{"formula": "cubic C", "sg": "Fd-3m", "case": "substitutional Ge dopant, net charge 0 e", "xc": "DFT (r2SCAN)", "remark": "such values missed their lab check", "initial-state EB(defective) − EB(pristine) for C 1s, averaged over 4 atoms 1.8 Å from the defect center [eV]": -1.05, "initial-state EB(defective) − EB(pristine) for C 1s, averaged over 11 atoms 2.6 Å from the defect center [eV]": 0.07, "initial-state EB(defective) − EB(pristine) for C 1s, averaged over 4 atoms 3.0 Å from the defect center [eV]": 0.11}